Simulation summary

Q: What does HSE06+rVV10 on r²SCAN+rVV10 geometries give for lone cesium adatom on suspended monolayer 1H-MoSe2 with one oxygen dopant replacing an Se atom of the upper face (remark: the same calculation in r2SCAN+rVV10 missed its lab check)?
A: The E_ads at the most favorable site, referenced to the isolated atom, positive for binding is 2.50 eV, the saddle-point energy for permeation relative to the free atom is 6.76 eV, the energy at the most stable site relative to an adatom on the pristine sheet is -0.69 eV and the energy at the top of the pass-through path measured from the adatom state on the pristine monolayer is 8.57 eV.

Task: estimate the PBEsol on rescaled r²SCAN geometries result for a pair of substitutional rhodium (replacing copper) and interstitial nitrogen atoms in Cu in Fm-3m (108-site cell, d_pair = 4.07 Å, 1 host neighbor in common, CN(N–Cu) = 6) (remark: not checked against measurements).
Answer: binding energy of the complex (positive if association is favoured) 0.000 eV

Q: What does r²SCAN+rVV10 give for one Si atom on free-standing graphene with a four-atom hole (one C and its three neighbours) (remark: barely checked against measurements)?
A: The adsorption energy E_ads at the most favourable site (referenced to the free atom, positive means bound) is 4.29 eV and the energy relative to an adatom on the pristine sheet, at its deepest site is -3.72 eV.

Q: What does r²SCAN+rVV10 give for one Ca atom on free-standing monolayer 1T-HfS2 with one S vacancy in the upper face (remark: this method missed its lab check; a site away from the opening is lower)?
A: The E_ads at the most favorable site, referenced to the isolated atom, positive for binding is 3.47 eV, the ΔE at the most stable site vs. bulk Ca is -1.24 eV and the energy at the most stable site relative to an adatom on the pristine sheet is 0.20 eV.

Task: estimate the PBEsol on rescaled r²SCAN geometries result for a pair of substitutional tantalum (replacing ruthenium) and interstitial carbon atoms in Ru in P6_3/mmc (supercell of 96 sites, pair distance 2.12 Å, 4 shared host neighbours, C with 5 neighbouring Ru) (remark: not checked against measurements).
Answer: binding energy of the complex (positive if association is favoured) 0.231 eV

Task: estimate the r²SCAN+rVV10 result for a single S atom on free-standing graphene with a six-atom, one-ring hole whose 6 edge atoms are each terminated by one F (remark: barely checked against measurements).
Answer: adsorption energy E_ads at the most favourable site (referenced to the free atom, positive means bound) 1.24 eV and energy relative to an adatom on the pristine sheet, at its deepest site -0.68 eV

Task: estimate the HSE06-D3(BJ) on r²SCAN+rVV10 geometries result for one carbon atom on suspended defect-free monolayer 1H-WSe2 (remark: barely checked against measurements; a lower state that displaces an atom of the sheet isn't counted).
Answer: adsorption energy E_ads at the most favourable site (referenced to the free atom, positive means bound) 4.12 eV

Task: estimate the r²SCAN result for a pair of substitutional manganese (replacing aluminum) and interstitial oxygen atoms in RuAl in Pm-3m (CsCl-type, 108 sites, 4.50 Å separation, no host atom shared as a neighbour, O surrounded by 2 Al and 3 Ru) (remark: not checked against measurements; the lone Mn would take another site where the host is poor in Ru).
Answer: binding energy of the complex (positive if association is favoured) 0.016 eV

Task: estimate the r²SCAN result for interstitial C paired with interstitial F in CuAl2 in I4/mcm (theta phase, 96-site supercell, separated by 3.85 Å with 1 neighboring host atom in common, C and F adjacent to 5 and 2 Al respectively) (remark: not checked against measurements; the interaction reaches far, so further shells and periodic images may matter).
Answer: binding energy of the complex (positive if association is favoured) 0.211 eV

Q: What does r²SCAN give for the N-P pair (interstitial N and P on Mo's site) in Mo in Im-3m (108-site supercell, 3.52 Å apart, sharing 2 host neighbours, N beside 6 Mo) (remark: not checked against measurements; the interaction reaches far, so further shells and periodic images may matter)?
A: The binding energy of the complex (positive if association is favoured) is 0.128 eV.

Q: What does RPBE on r²SCAN+rVV10 geometries give for one V atom on a free-standing 1H-MoTe2 sheet with an isolated Mo vacancy (remark: the same calculation in r2SCAN+rVV10 missed its lab check)?
A: The E_ads at the most favorable site, referenced to the isolated atom, positive for binding is 8.47 eV, the saddle-point energy for permeation relative to the free atom is -2.20 eV, the energy at the most stable site relative to an adatom on the pristine sheet is -7.00 eV and the energy at the top of the pass-through path measured from the adatom state on the pristine monolayer is -0.73 eV.

Task: estimate the r²SCAN result for a pair of substitutional aluminum (replacing tungsten) and interstitial oxygen atoms in W in Im-3m (108-site cell, 1.76 Å separation, no common host neighbours, O with 5 W neighbours) (remark: not checked against measurements; the interaction reaches far, so further shells and periodic images may matter).
Answer: binding energy of the complex (positive if association is favoured) 1.541 eV

Q: What does rev-vdW-DF2 on r²SCAN+rVV10 geometries give for isolated Sn atom on substrate-free 1T-HfSe2 single layer with a cross-layer Se vacancy pair on nearest-neighbour top and bottom sites (remark: the same calculation in r2SCAN+rVV10 missed its lab check; may not be converged; the empty opening is metastable)?
A: The E_ads at the most favorable site, referenced to the isolated atom, positive for binding is 3.21 eV, the saddle-point energy for permeation relative to the free atom is -2.99 eV, the energy at the most stable site relative to an adatom on the pristine sheet is -0.97 eV and the energy at the top of the pass-through path measured from the adatom state on the pristine monolayer is -0.75 eV.

Q: What does HSE06+rVV10 on r²SCAN+rVV10 geometries give for single Cd adatom on a free-standing pristine 1T-PtS2 monolayer (remark: the same calculation in r2SCAN+rVV10 missed its lab check; may not be converged)?
A: The E_ads at the most favorable site, referenced to the isolated atom, positive for binding is 0.22 eV.

Q: What does PBEsol on rescaled r²SCAN geometries give for a pair of substitutional cobalt (replacing aluminum) and interstitial nitrogen atoms in Al in Fm-3m (supercell with 108 lattice sites) (remark: not checked against measurements; may not be converged with the k-mesh)?
A: The binding energy of the lowest-energy configuration found (positive = attractive) is 0.023 eV.

Task: estimate the HSE06+rVV10 on r²SCAN+rVV10 geometries result for isolated V atom on substrate-free 1T-PtS2 single layer with a cross-layer S vacancy pair on nearest-neighbour top and bottom sites (remark: the same calculation in r2SCAN+rVV10 missed its lab check; the empty opening is metastable; a lower state that displaces an atom of the sheet isn't counted).
Answer: E_ads at the most favorable site, referenced to the isolated atom, positive for binding 4.72 eV

Q: What does r²SCAN+rVV10 give for one Si atom on free-standing monolayer h-BN, 21.8° tilt grain boundary (pentagons and heptagons, B–B bonds) (the defect, once relaxed, is different on its two sides, one of which is termed upper) (remark: barely checked against measurements)?
A: The adsorption energy E_ads at the most favourable site (referenced to the free atom, positive means bound) is 1.46 eV and the energy relative to an adatom on the pristine sheet, at its deepest site is -0.72 eV.

Task: estimate the rev-vdW-DF2 on r²SCAN+rVV10 geometries result for one Ca atom on free-standing monolayer 1H-MoS2 with three empty S columns about one ring (remark: the same calculation in r2SCAN+rVV10 missed its lab check; a lower state that displaces an atom of the sheet isn't counted).
Answer: E_ads at the most favorable site, referenced to the isolated atom, positive for binding 4.51 eV and energy at the most stable site relative to an adatom on the pristine sheet -3.16 eV

Task: estimate the RPBE on rescaled r²SCAN geometries result for interstitial C paired with interstitial O in Co in Fm-3m (supercell: 108 sites, separation: 4.31 Å, shared host neighbors: none, Co neighbors: 6 for C, 6 for O) (remark: not checked against measurements).
Answer: binding energy of the complex (positive if association is favoured) -0.027 eV

Task: estimate the HSE06-D3(BJ) on r²SCAN+rVV10 geometries result for one phosphorus atom on suspended defect-free monolayer 1H-MoS2 (remark: barely checked against measurements; a lower state that displaces an atom of the sheet isn't counted).
Answer: adsorption energy E_ads at the most favourable site (referenced to the free atom, positive means bound) 0.88 eV

Q: What does PBEsol on rescaled r²SCAN geometries give for a pair of substitutional ruthenium (replacing rhodium) and interstitial oxygen atoms in Rh in Fm-3m (supercell with 108 lattice sites) (remark: not checked against measurements)?
A: The binding energy of the lowest-energy configuration found (positive = attractive) is 0.139 eV.

Task: estimate the RPBE-D3(0) on r²SCAN+rVV10 geometries result for one F atom on unsupported pristine single-layer graphene (remark: barely checked against measurements).
Answer: adsorption energy E_ads at the most favourable site (referenced to the free atom, positive means bound) 1.53 eV and adsorption energy vs ½ F2 at the lowest-energy site -0.56 eV

Q: What does RPBE on r²SCAN+rVV10 geometries give for individual Nb atom on a free-standing 1H-WS2 membrane with a hole of one W atom and the six S atoms bonded to it (remark: the same calculation in r2SCAN+rVV10 missed its lab check; includes a lasting relaxation of the sheet; the empty opening is metastable)?
A: The E_ads at the most favorable site, referenced to the isolated atom, positive for binding is 8.45 eV, the saddle-point energy for permeation relative to the free atom is -8.09 eV, the energy at the most stable site relative to an adatom on the pristine sheet is -6.85 eV and the energy at the top of the pass-through path measured from the adatom state on the pristine monolayer is -6.49 eV.

Task: estimate the r²SCAN+rVV10 result for a single In adatom on free-standing pristine monolayer 1H-WSe2 under 4% biaxial tensile strain (remark: this method missed its lab check).
Answer: E_ads at the most favorable site, referenced to the isolated atom, positive for binding 1.40 eV, saddle-point energy for permeation relative to the free atom 2.29 eV, ΔE at the most stable site vs. bulk In 1.25 eV and E_f of the penetration transition state (μ_In = bulk In) 4.93 eV